Computed values

Task: estimate the HISS result for CdZn4S4Se [No. 160].
Answer: theoretical VBM–CBM gap 2.23 eV